Q: What does r2SCAN give for FeRh6Ir in Fm-3m?
A: The distance between the nearest iron and rhodium atoms is 2.68 Å and the distance between the nearest rhodium and iridium atoms is 2.68 Å.

Task: estimate the r2SCAN result for Pd3PtCu12 in #123.
Answer: unscreened intraband plasma energy 6.78 eV, plasmonic quality factor −ε1/ε2 at 633 nm 0.65, solar absorptivity of the opaque material 32 %, daylight transmittance of a 10 nm film 28 %, spectral extent of optical hyperbolicity 0.00 eV and mean imaginary part of the interband dielectric function from 800 to 2500 nm 18

Task: estimate the r2SCAN result for InAlF4 in P4/mmm.
Answer: abs(CQ) for Al 7.55 MHz and highest Al NQR frequency 2.26 MHz

Q: What does r2SCAN give for Sr2Pd4Sn3Bi in #115?
A: The ε″ (interband, 3 eV) is 6.1 and the ε″ (interband, 5 eV) is 6.7.

Task: estimate the HSE06 result for La2MgAu4Sn in P-3m1.
Answer: calculated band gap 0.00 eV

Q: What does r2SCAN shifted to the HSE06 gap give for Nd3NS3 in #62?
A: The refractive index na at 589 nm is 2.74, the refractive index nb at 589 nm is 2.74 and the refractive index at 589 nm for light polarized along c is 2.73.

Q: What does r2SCAN give for Ba4Sn2F in I4/mmm?
A: The Ba 5p orbital occupancy per atom is 6.0, the barycentre of the filled part of the Ba 5p band referenced to the Fermi energy is -14.07 eV, the Sn 5s orbital occupancy per atom is 1.7, the barycentre of the filled part of the Sn 5s band referenced to the Fermi energy is -6.15 eV, the Sn 5p orbital occupancy per atom is 4.1 and the barycentre of the filled part of the Sn 5p band referenced to the Fermi energy is -0.68 eV.

Q: What does r2SCAN give for Th2Rh5Ge2 in #123?
A: The zz component of the Ge electric-field-gradient tensor in its principal axis system is 7.23 ×10²¹ V/m², the Ge quadrupolar asymmetry parameter ηQ is 0.00, the abs(CQ) for Ge is 34.3 MHz and the highest Ge NQR frequency is 5.71 MHz.

Q: What does r2SCAN give for ZnNb6Te8 in #147?
A: The Zn 3d PDOS at EF (states/eV/Zn atom) is 0.00, the Nb 4d PDOS at EF (states/eV/Nb atom) is 0.77, the Te 5s PDOS at EF (states/eV/Te atom) is 0.007 and the Te 5p PDOS at EF (states/eV/Te atom) is 0.20.

Task: estimate the r2SCAN result for FeRh4Zn2Sn in P4/mmm.
Answer: Fe 3d orbital occupancy per atom 6.4, barycentre of the filled part of the Fe 3d band referenced to the Fermi energy -3.90 eV, Rh 4d orbital occupancy per atom 8.6, barycentre of the filled part of the Rh 4d band referenced to the Fermi energy -2.65 eV, Zn 3d orbital occupancy per atom 10 and barycentre of the filled part of the Zn 3d band referenced to the Fermi energy -7.27 eV

Q: What does r2SCAN give for BiHfZrO6 in #35?
A: The incompressibility is 186 GPa.

Q: What does r2SCAN give for Fe2MnSi in P4/mmm?
A: The dNN(Fe–Fe) is 2.50 Å and the distance between the nearest manganese and silicon atoms is 2.50 Å.

Q: What does r2SCAN give for SrMn2B6 in #71?
A: The zz component of the Sr electric-field-gradient tensor in its principal axis system is 9.33 ×10²¹ V/m², the Sr quadrupolar asymmetry parameter ηQ is 0.49, the abs(CQ) for Sr is 68.8 MHz, the highest Sr NQR frequency is 11.2 MHz, the zz component of the Mn electric-field-gradient tensor in its principal axis system is -1.83 ×10²¹ V/m² and the Mn quadrupolar asymmetry parameter ηQ is 0.44.

Task: estimate the HSE06 result for ZrTaN3 in #62.
Answer: calculated band gap 0.47 eV

Task: estimate the r2SCAN result for LaFe2C3 in #63.
Answer: dNN(C–C) 1.38 Å, distance between the nearest iron and carbon atoms 1.89 Å and distance between the nearest lanthanum and carbon atoms 2.83 Å

Task: estimate the r2SCAN+U shifted to the HSE06 gap result for ZnCoGe2O6 in #14.
Answer: lowest photon energy with direct absorption coefficient α_dir ≥ 1 μm⁻¹ 4.04 eV, calculated absorption onset relative to the band gap 0.97 eV, lowest photon energy with direct absorption coefficient α_dir ≥ 10 μm⁻¹ 5.08 eV, coefficient of direct absorption for 589 nm light 0.00 per μm and ideal PCE at 0.5 μm absorber thickness (direct transitions only) 0.5 %